{"compound": "tetragonal Cu4Ge", "space_group": "I4/m, #87", "system": "(101)-oriented surface, top layer Cu, then Cu and Ge", "method": "r2SCAN meta-GGA", "work function [eV]": 4.36}